Simulation summary

Sc2MgIr2Sb2 [I-42d] / Meep, on r2SCAN with the gap of HSE06 / WGP ER (λ = 365 nm) 41.7 dB / 365 nm transmittance as a wire-grid polarizer 61 %
WPt2 [Immm] / Meep, on r2SCAN / WGP ER (λ = 365 nm) 42.0 dB / 365 nm transmittance as a wire-grid polarizer 66 %
Ni3GaO7 [P-1], gap: HSE06, wavelength: 365, period: 100, width: 30, height: 150 / Meep, on r2SCAN with the gap of HSE06 / WGP ER (λ = 365 nm) 16.8 dB / 365 nm transmittance as a wire-grid polarizer 73 %
Pb9Cu4Se9S2 [C2/m] / Meep, on r2SCAN with the gap of HSE06 / WGP ER (λ = 365 nm) 52.1 dB / 365 nm transmittance as a wire-grid polarizer 55 %
Sc6In2O [Fm-3m] / Meep, on r2SCAN / WGP ER (λ = 365 nm) 18.4 dB / 365 nm transmittance as a wire-grid polarizer 64 %
ReCoSi3 [Pbcn] / Meep, on r2SCAN / WGP ER (λ = 365 nm) 42.7 dB / 365 nm transmittance as a wire-grid polarizer 59 %
V2B [P42/mnm] / Meep, on r2SCAN / WGP ER (λ = 365 nm) 38.5 dB / 365 nm transmittance as a wire-grid polarizer 65 %
Sc3Hf4Ir4Pt3Sb7 [R3m] / Meep, on r2SCAN with the gap of HSE06 / WGP ER (λ = 365 nm) 65.6 dB / 365 nm transmittance as a wire-grid polarizer 57 %
Y3Zn2Al2Ge4As [R3m] / Meep, on r2SCAN / WGP ER (λ = 365 nm) 34.3 dB / 365 nm transmittance as a wire-grid polarizer 64 %
Li2InGa2Si2As [P3m1] / Meep, on r2SCAN+rVV10 with the gap of HSE06 / WGP ER (λ = 365 nm) 60.6 dB / 365 nm transmittance as a wire-grid polarizer 57 %
W3Mn [Fm-3m] / Meep, on r2SCAN / WGP ER (λ = 365 nm) 39.3 dB / 365 nm transmittance as a wire-grid polarizer 64 %
TaV2Si6 [C222], gap: HSE06, wavelength: 365, period: 100, width: 30, height: 150 / Meep, on r2SCAN / WGP ER (λ = 365 nm) 46.5 dB / 365 nm transmittance as a wire-grid polarizer 58 %
ScInSe2 [R-3m] / Meep, on r2SCAN+rVV10 with the gap of HSE06 / WGP ER (λ = 365 nm) 34.4 dB / 365 nm transmittance as a wire-grid polarizer 57 %
MgHf2RhPd2Sb3 [P3m1] / Meep, on r2SCAN with the gap of HSE06 / WGP ER (λ = 365 nm) 47.4 dB / 365 nm transmittance as a wire-grid polarizer 61 %
SrRhSi3 [I4mm] / Meep, on r2SCAN / WGP ER (λ = 365 nm) 25.2 dB / 365 nm transmittance as a wire-grid polarizer 65 %
Zr2OsIrSb2 [P-4m2] / Meep, on r2SCAN / WGP ER (λ = 365 nm) 51.9 dB / 365 nm transmittance as a wire-grid polarizer 59 %
Bi3TiO7 [C222_1] / Meep, on r2SCAN / WGP ER (λ = 365 nm) 8.3 dB / 365 nm transmittance as a wire-grid polarizer 82 %
PbSb2S4 [Pnma] / Meep, on r2SCAN with the gap of HSE06 / WGP ER (λ = 365 nm) 57.0 dB / 365 nm transmittance as a wire-grid polarizer 58 %
LiInGe3 [I-4] / Meep, on r2SCAN / WGP ER (λ = 365 nm) 46.0 dB / 365 nm transmittance as a wire-grid polarizer 61 %
half-Heusler HfCoBi [F-43m] / Meep, on r2SCAN+rVV10 with the gap of HSE06 / WGP ER (λ = 365 nm) 52.2 dB / 365 nm transmittance as a wire-grid polarizer 56 %
half-Heusler TaIrGe, gap: own, wavelength: 365, period: 100, width: 30, height: 150 / Meep, on r2SCAN with the gap of VASP's r2SCAN / WGP ER (λ = 365 nm) 50.1 dB / 365 nm transmittance as a wire-grid polarizer 56 %
MoRe2N2 [R-3m] / Meep, on r2SCAN / WGP ER (λ = 365 nm) 37.3 dB / 365 nm transmittance as a wire-grid polarizer 63 %
DySb3Se6 [P2_1/m] / Meep, on r2SCAN with the gap of HSE06 / WGP ER (λ = 365 nm) 44.8 dB / 365 nm transmittance as a wire-grid polarizer 61 %
PtGeTe [Pca2_1], gap: HSE06, wavelength: 365, period: 100, width: 30, height: 150 / Meep, on PBEsol / WGP ER (λ = 365 nm) 36.9 dB / 365 nm transmittance as a wire-grid polarizer 68 %